DFT results

When interstitial As at the Σ7 (321)[-111] symmetric tilt grain boundary in diamond-cubic Si (most stable site, charge 0, one solute atom per 1.66 nm²) is calculated with r2SCAN, the shortest As-Si distance from the solute is 2.31 Å, the Hirshfeld magnetic moment of the As solute is 0.02 μB and the Voronoi volume of the As solute is 22.1 Å³.